| Formula | Symmetry | System | Method | Remark | Result |
|---|---|---|---|---|---|
| polar Pca2₁ phase of HfO₂ with 6.25 cat.% Na and compensating vacancies on 4.69% of O sites | - | stress-free, one quasi-random Hf30Na2O61 cell | r2SCAN | not checked against measurements | direction-averaged optical permittivity 4.52 |
| amorphous InGaZnO_x (In/Ga/Zn molar ratio 10/1/1) | - | O atom (bonded to 4 In; 3.08 Å from the defect) at an O vacancy holding one H (charge -1; as H on metal; the missing O was bonded to 2 In and 1 Ga; nearest metals In at 1.6 Å, In at 2.1 Å, Ga at 2.4 Å, Zn at 3.6 Å and In at 3.9 Å) | HSE06 on r²SCAN geometries | such values missed their lab check; a learned potential made the glass; it may ionize in a larger cell; metals trap two of the electrons, and in HSE06 such forms are almost never as stable as charge +1 | C_Q (e²qQ/h) of ¹⁷O -3.13 MHz |
| amorphous InGaZnO_x (In/Ga/Zn molar ratio 1/3/2) | - | O atom (neighbours Ga at 1.93 Å (which has 4 O), Ga at 1.93 Å (4 O), Zn at 1.99 Å (4 O), Zn at 2.16 Å (4 O); 1.76 Å from the defect) at an O vacancy (charge +2; the missing O was bonded to 1 In, 1 Ga and 2 Zn; nearest metals Ga at 2.0 Å, Zn at 2.1 Å, Zn at 2.5 Å, In at 2.7 Å and Ga at 3.5 Å) | LAK ΔSCF on r²SCAN geometries | not checked against measurements; a learned potential made the glass; includes a lasting rearrangement of the glass; without the cell's charged background, about 0.2 eV higher per unit of positive charge | O 1s binding energy relative to the average for oxygen in the defect-free film 0.97 eV |
| ordered Hf₀.₅Zr₀.₅O₂ | Pc | complex of a La dopant on a Hf site and an Y dopant on a Zr site (La(Hf)–Y(Zr)), polar orthorhombic phase, Hf and Zr in alternate (001) planes, charge -1, spin 1/2, about C1 symmetry, nucleus: La with 8 O at 2.22 to 3.07 Å, part of the defect, 4.71 Å from the atom with the most spin | PBEsol on HSE06 geometries | this charge is never the stable one; the defect's images may have set the spin's place | atomic spin population (Voronoi partitioning) 0.013 electrons |
| ZnInGaO₄ | R3m | Sb dopant on an In site (Sb(In)), ordered model, charge +2, no free-carrier scattering, 1e20 defects/cm³, 300 K, relaxation-time approximation | PBEsol (partly with r²SCAN force constants) + T-matrix and Boltzmann transport | the same calculation in r2SCAN missed its lab check on dopants that give free carriers; the defect's scattering is probably a little low; the real, disordered material conducts heat much less well | phonon MFP at 50% thermal conductivity accumulation 190 nm |
| reaction SiN(CH3)2* + H* → HN(CH3)2* + Si* on Si/Ti-terminated Ti5Si3(0001) | - | - | rev-vdW-DF2 | not checked against measurements; the program warned about an electronic state | ΔEr (each adsorbed species calculated separately) 1.32 eV |
| amorphous Ga-Zn-O with Ga:Zn = 1:5 | - | O atom (bonded to 1 Ga and 2 Zn at 1.86 to 1.95 Å), defect-free, quenched sample 6 | r²SCAN with semicore states | such values missed their lab check; a learned potential made the glass | C_Q (e²qQ/h) of ¹⁷O 4.49 MHz |
| Ni2Al3 | P-3m1 | interstitial B, another low site, B next to 3 Ni and 4 Al, host Al displaced off the lattice sites, 1.22 Å from the nearest ideal Al site | r2SCAN | - | shortest B-Ni interatomic distance 2.09 angstrom; shortest B-Al interatomic distance 2.18 angstrom |
| hydroxyl-covered monoclinic HfO₂(1̄11) with OH densities of 2.3 nm⁻² (terminal) and 2.3 nm⁻² (bridging) | - | C atom (in C8H13HfO; bonded to 3 H and C) of the adsorbed product of the step O-H* + Hf(MeCp)2Me(OMe) → O-Hf(MeCp)Me(OMe)* + MeCpH, coverage 0.76 per nm² | PBEsol ΔSCF on r²SCAN+rVV10 geometries | not checked against measurements; the product may have lower forms | core-level C 1s binding-energy shift (relative to C bonded to 3 H and C in gaseous Hf(MeCp)2Me(OMe)) -0.39 eV |
| parallel bilayer of CdBr2 in AbC CaB stacking | - | sites lettered from the bottom, anions in capitals | LDA | not checked against measurements | energy difference ΔE from the AbC AbC configuration 50.79 meV per unit cell; interlayer separation measured between the facing planes of atoms 3.722 angstrom |
| ferroelectric LiTaO₃ | - | vanadium dopant on a Ta site | HSE06 | a less sure level; this method missed its lab check on levels | emission linewidth at room temperature for hole capture by the -1 charge state 0.77 eV |
| TiN(111) with a full NH adlayer extending the nitrogen sublattice | - | Cl atom (no bond to the surface; accepting 3 H bonds from N) of reacted HCl (split into Cl (with no bond to the surface) and H (on N)), coverage 1.08 per nm² | RPBE ΔSCF on r²SCAN+rVV10 geometries | not checked against measurements; an idealized termination; other products may be lower | Cl 2p3/2 binding energy shift relative to Cl bonded to H in gas-phase HCl (work function of the adsorbate-free surface added) -7.97 eV |
| clean Ni(111) single-crystal surface | - | ordered monolayer of the phosphonic acid C6H7O3P (R-PO(OH)2 → RPO3* + H2, R = phenyl), 4.81 molecules per nm², 2 per cell | r²SCAN+rVV10 on rev-vdW-DF2 geometries | not checked against measurements | grafting energy per molecule from the vapour onto the ungrafted surface (favourable when negative) -1.72 eV; WF of the uncoated surface 5.03 eV |
| reaction Ir(EtCp)(chd)* → Ir(cyclo[CH2CHCHCHCHCH])(EtCp)* + H* on Ir(111) precovered with 1.2 (EtCp) per nm² | - | 1.61 nm² cell, chd: 1,3-cyclohexadiene | harmonic transition-state theory on optB88-vdW//rev-vdW-DF2 | the same calculation in rev-vdW-DF2 missed its lab check on clean surfaces' barriers; may be too fast, as any rise to the separated fragments isn't counted | log10 of the rate constant of the forward reaction in s⁻¹ at 200 °C 6.8; log10 of the rate constant of the forward reaction in s⁻¹ at 300 °C 8.0; log10 of the rate constant of the forward reaction in s⁻¹ at 400 °C 8.9 |
| Al₂O₃ (amorphous, clean surface) | - | etch step NF3(g) → 2 F (each on 1 Al) + NF (on 2 Al and 2 O), with the surface's Al-O formed, and Al-O parted (NF3 breaking its N-F bond), 1.11 nm² cell | r²SCAN+rVV10 | one patch of a glass that a learned potential made; so low a frequency is only rough | lower bound on the wavenumber of the unstable (imaginary) mode at the TS 59 cm⁻¹ |
| amorphous In-Zn-O with In:Zn = 2:1 | - | O atom (neighbours Zn at 1.95 Å (which has 4 O), In at 2.10 Å (5 O), In at 2.16 Å (6 O), In at 2.28 Å (6 O)), defect-free, quenched sample 3, 1 eV broadening, energy scale calibrated to ZnO's measured peak | LAK with a full core hole on r²SCAN geometries | not checked against measurements; a learned potential made the glass | O K-edge absorption intensity at the top of peak 1 of 3 (as a cross section) 0.84 Mb; O K-edge XAS peak cross-section (peak 2 of 3) 0.95 Mb; σ_abs at the 3rd of 3 O K-edge peaks 0.34 Mb |
| Zn₂SnO₄ (P₄₁₂₂) with 6.25% W substitution for Zn (1.5×10²¹ cm⁻³) | - | periodic array of neutral dopants, site beside 6 O, at the undoped r2SCAN lattice, site symmetry 2, no spin-orbit coupling | r2SCAN | not checked against measurements | root-mean-square matrix element for electron scattering by dopants, multiplied by the cell volume, at wavevector transfer 0.81 Å⁻¹ and 1.69 eV from the band edge 11 eV Å³ |
| wurtzite AlN | - | complex of a Sc dopant on an Al site and a H interstitial (Sc(Al)–Hᵢ), charge -1, atom: Al with 1 H at 1.78 Å and 4 N at 1.88 to 1.96 Å, 1.8 Å from the defect | HSE06 ΔSCF on r²SCAN geometries | such values missed their lab check, which had only other elements | Al 2p core-electron binding energy shift (ΔCEBE) relative to the pristine lattice -0.74 eV |
| phosphosilicate glass (PSG) with P:Si = 1:8 (Si₃₂P₄O₇₄ model) | - | reaction Si-O + H2S → Si-SH + H-O of one molecule with one Si-O bond, at one 1.62 Å bond picked for a low transition state, with the attacked Si bonded to 4 O, and the leaving O to 2 Si at an angle of 132° to the bond | r²SCAN+rVV10 | the glass is a bond-switching model | ZPE correction to the energy of the reactant complex (relative to the isolated molecule and pristine glass) 0.09 eV; zero-point energy (ZPE) contribution to the transition state energy, referenced to the isolated molecule and the empty glass 0.00 eV; change in zero-point energy on reaction (from the free molecule and the empty glass) 0.14 eV |
| MoP | P6̄m2 | WC-type structure, in tension along [0001], other stresses relaxed | r2SCAN | past the first instability in r2SCAN | smallest Christoffel matrix eigenvalue ρv² over all directions at 17.5% tensile strain 50.7 GPa; smallest Christoffel matrix eigenvalue ρv² over all directions at 20% tensile strain 40.6 GPa; smallest Christoffel matrix eigenvalue ρv² over all directions at 32.5% tensile strain -9.8 GPa |
| an extra Ca atom in amorphous Si2N2O | - | mean over cells' lowest sites | r²SCAN+rVV10 on r²SCAN geometries | not checked against measurements; a learned potential made the glass; the guest binds to a flaw of the glass in some cells; a charge between them is left out, as it didn't stay on the guest | (0/2+) transition level above the valence band 1.41 eV |
| fluorosilicate glass (SiOF) with 7% F (modelled as Si36F8O68) | - | reaction Si-O + H2S → Si-SH + H-O of one molecule with one Si-O bond, at one 1.59 Å bond picked as typical, with the attacked Si bonded to 1 F and 3 O, and the leaving O to 2 Si at an angle of 153° to the bond | PBE0-D3(BJ) on r²SCAN+rVV10 geometries | not checked against measurements; the glass is a bond-switching model | initial-state energy (molecule next to the bond) referenced to the free gas and the bare glass -0.28 eV |
| zincite (ZnO) | - | B interstitial (Bᵢ), charge +3, no free-carrier scattering, averaged over directions | HSE06 (partly with r²SCAN force constants) + T-matrix and Boltzmann transport | the same calculation in r2SCAN missed its lab check on dopants that give free carriers; the defect's scattering is probably a little low; rough, as an atom is too loosely held to be harmonic | lattice thermal conductivity at room temperature for a defect concentration of 1 × 10¹⁷ cm⁻³ 53.9 W/mK; phonon thermal conductivity at room temperature and a defect density of 1 × 10¹⁸ cm⁻³ 51.8 W/mK; κL at room temperature with 1 × 10¹⁹ defects/cm³ 40.1 W/mK; lattice thermal conductivity at room temperature for a defect concentration of 1 × 10²⁰ cm⁻³ 18.0 W/mK; lattice thermal conductivity at room temperature for a defect concentration of 1 × 10²¹ cm⁻³ 5.36 W/mK |
| α-cristobalite SiO₂(101) at a coverage of 4.9 NH₂ nm⁻² | - | band of the rock of NH2 bonded to Hf and Si (one mode per cell) at the reacting site after the step N-H* + Hf(NEtMe)4 → N-Hf(NEtMe)3* + HNEtMe, 1.6 nm² cell | PBEsol | not checked against measurements; one of several forms of this termination; the product may have lower forms; less sure, as it couples to atoms that were held | IR intensity per cell with the field normal to the surface 9.0 km/mol |